Computed values

- MoIr3 (P63/mmc): r2SCAN ΔEf -0.4 eV atom⁻¹
- Sr3ZnGa (Cmcm): r²SCAN+rVV10 ΔEf -0.3 eV atom⁻¹
- Zn2V0.5P1.5O7 (C2/m), random alloy: r2SCAN (remark: The cell didn't keep the structure that is given, since its atoms lie 0.31 Å (rms) from their sites, so its values are those of a distorted form) ΔEf -2.2 eV atom⁻¹
- RuSi0.733Zr0.267 (Pm-3m), randomly substituted solid solution: r2SCAN ΔEf -0.7 eV atom⁻¹